Sulfur-site tellurium (Te_S) (site 2 of 2) in a sheet of ZrS2I2 (1-in-12 replacement) was studied in r2SCAN+rVV10, where its ionization potential (IP) equals 6.11 eV.
Within HSE06@PBE, NaCl-type NaH(001) surface (7.2 Å thick layer) is found to have an ionization potential (IP) of 4.88 eV.
Within DFT-PBEsol, tetragonal Ag2HgBr4(101) surface in I-42m (16.1 Å thick layer) is found to have an ionization potential (IP) of 6.40 eV.
monoclinic Rb2MoO2S2(001) surface in C2/c (8.4 Å thick layer) was studied in MGGAC, where its ionization potential (IP) equals 6.26 eV.
tetragonal TiSiC2(100) surface in P-4m2 (11.1 Å thick layer) was studied in DFT-PBEsol, where its ionization potential (IP) equals 4.40 eV.
tetragonal MgCuP(001) surface in P4/nmm (6.1 Å thick layer) was studied in DFT-HSE06, where its ionization potential (IP) equals 3.40 eV.
Within sX-LDA, orthorhombic Al2PAs(100) surface in Pca2_1 (3.4 Å thick layer) is found to have an ionization potential (IP) of 6.19 eV.
Within N12, a sheet of Ac2SiBr2 is found to have an ionization potential (IP) of 4.52 eV.
A sheet of rhombohedral YHBrI in R3m (2L) was studied in r2SCAN+D3(BJ) (remark: doubtful), where its ionization potential (IP) equals 6.57 eV.
Within DFT-HSE06, rhombohedral CaZnSbH(11-20) surface in R-3m (4.3 Å thick layer) is found to have an ionization potential (IP) of 5.20 eV.
Within WC, the (11-20) surface of KBiSSe in R3m (8.3 Å film) is found to have an ionization potential (IP) of 4.43 eV.
Within HISS, B-type Y2O3(001) surface (22.5 Å thick layer) is found to have an ionization potential (IP) of 3.56 eV.
Within DFT-HSE06, trigonal CsMgTlCl6(11-20) surface in P312 (9.9 Å thick layer) is found to have an ionization potential (IP) of 7.92 eV.
monoclinic Ba2AlSiP(010) surface in P2_1/m (13.0 Å thick layer) was studied in DFT-HSE06, where its ionization potential (IP) equals 3.14 eV.
A neutral silicon vacancy defect (v_Si) in a sheet of SiTe2 (24-atom supercell) was studied in mBEEF, where its ionization potential (IP) equals 5.43 eV.
Within PBE0@PBE, a sheet of In6TeS3Se2 in Cm (1 layer) (remark: doubtful) is found to have an ionization potential (IP) of 6.72 eV.
Within r2SCAN+SOC, a sheet of rhombohedral HfSeHBr in R3m (layer count 1) (remark: doubtful) is found to have an ionization potential (IP) of 6.27 eV.
Te substituting for S in a sheet of HfS2 (1 in 24) was studied in HISS, where its ionization potential (IP) equals 7.17 eV.
Within DFT-HSE06, trigonal CsCdBiBr6(11-20) surface in P312 (14.5 Å thick layer) is found to have an ionization potential (IP) of 7.59 eV.
Within HISS, the (100) surface of CdHg2Zn2Se5 in Imm2 (8.3 Å film) is found to have an ionization potential (IP) of 6.18 eV.
Within r2SCAN+rVV10, orthorhombic MgCN2(010) surface in Pnma (6.5 Å thick layer) is found to have an ionization potential (IP) of 5.98 eV.
A sheet of trigonal Zr3S5Te in P31m (layer count 1) was studied in HSE06+D3, where its ionization potential (IP) equals 6.47 eV.
A sheet of monoclinic Sn3Pt2S10 in C2/m (layer count 1) was studied in rVV10, where its ionization potential (IP) equals 6.53 eV.
Within HSEsol, tetragonal Mg2CdZn2S5(100) surface in I-4m2 (3.9 Å thick layer) is found to have an ionization potential (IP) of 6.77 eV.
A sheet of AlB3N2P2 in Cm (1 layer) was studied in HSE06+D3 (remark: doubtful), where its ionization potential (IP) equals 5.98 eV.
Within DFT-PBEsol, the (001) surface of CsAuSe3 in C2/c (10.6 Å film) is found to have an ionization potential (IP) of 4.88 eV.
Within r2SCAN+rVV10, a sheet of orthorhombic TlBr in Cmcm (4L) is found to have an ionization potential (IP) of 5.37 eV.
A sheet of monoclinic Hf2S3Se in Pm (4L) was studied in GAM (remark: doubtful), where its ionization potential (IP) equals 5.66 eV.
tetragonal NbVO5(100) surface in P4/nmm (6.8 Å thick layer) was studied in DFT-HSE06, where its ionization potential (IP) equals 8.74 eV.
Within DFT-HSE06, monoclinic Cu2HfS3(010) surface in P2_1/m (7.3 Å thick layer) is found to have an ionization potential (IP) of 5.88 eV.
A sheet of monoclinic Ca2CdI6 in C2/m (layer count 1) was studied in r2SCAN+D3(BJ)-ATM, where its ionization potential (IP) equals 6.91 eV.
tetragonal Li2EuGeS4(100) surface in I-42m (6.5 Å thick layer) was studied in DFT-PBEsol, where its ionization potential (IP) equals 4.45 eV.